Computed values

HSE06 hybrid DFT predicts that the complex formed by a substitutional carbon impurity at the oxygen site and a substitutional nitrogen impurity at the oxygen site in α-aluminium oxide (charge +1, spin 1, about C1 symmetry, nucleus: Al with 5 O at 1.85 to 2.02 Å and 1 N at 2.05 Å, 2.71 Å from the atom with the most spin) (remark: the ground state is unsure; the isotropic part lacks core polarization) has a smallest-magnitude principal component of A(²⁷Al) of 22.6 MHz, a principal ²⁷Al hyperfine coupling of second-largest magnitude of 23.0 MHz and a principal ²⁷Al hyperfine coupling of largest magnitude of 30.1 MHz.

HSE06 hybrid DFT gives an interstitial oxygen atom in 2H-aluminium nitride (charge -1, spin 1/2, about Cs symmetry, nucleus: Al with 4 N at 1.77 to 1.91 Å, 1.77 Å from the atom with the most spin) (remark: this charge is never the stable one; the isotropic part lacks core polarization) a smallest-magnitude principal component of A(²⁷Al) of -24.2 MHz, a principal ²⁷Al hyperfine coupling of second-largest magnitude of -30.2 MHz and a principal ²⁷Al hyperfine coupling of largest magnitude of -31.0 MHz.